According to r²SCAN+rVV10, As_S (site 2 of 2) in Ag₂ZnSnS₃Te in P1 (1 of 15 replaced) has a substitution energy of 1.63 eV.
According to SOGGA, As substituting for Te in 1T-HfTe2 in P-3m1 (1 in 18) (remark: doubtful: it includes the strain energy of another functional's geometry) has a substitution energy of 0.62 eV.
At the optB88-vdW level, K substituting for Ba (7-fold site) in Ba3Zn3Ga in P-1 (1 in 12) (remark: doubtful: it includes the strain energy of another functional's geometry) shows a substitution energy of 0.56 eV.
At the PBEsol level, Pd_Pt (4-fold site) in Ca₂Pt₃AlSi₄ in C222 (1 of 9 replaced) shows a substitution energy of 0.34 eV.
At the PBEsol level, Ta_Nb in Cr3Si-type triniobium aluminide (1 of 24 replaced) shows a substitution energy of 0.08 eV.
At the r2SCAN level, Cd_In (6-fold site) in Pd₂In₃ in P3̄m1 (1 of 18 replaced) shows a substitution energy of 0.21 eV.
At the PBEsol level, B_C in Ti₃TaC in C2/m (1 of 6 replaced) shows a substitution energy of 1.29 eV.
According to rVV10, Sc_Ge in germanium disulphide (GeS₂) in P4₂/nmc (1 of 8 replaced) has a substitution energy of -2.34 eV.